Calculated properties

Formula  System  Theory  Remark  Final-state (screening) part of the Zn 2p3/2 shift (relative to the substrate's own line) [eV]
(0001)-oriented wurtzite-phase ZnO, surface-hydroxylated to 5.6 bridging OH groups/nm²  surface Zn atom (bonded to 4 O; 1.3 Å below the adsorbate-free surface's top heavy atom; one of 2 alike) beside intact adsorbed H2O2, adsorbed at an areal density of 0.92/nm²  r²SCAN ΔSCF on r²SCAN+rVV10 geometries  the slab has an unscreened polarization field; at best metastable, as a reacted form is lower; a bond of the surface opens  0.21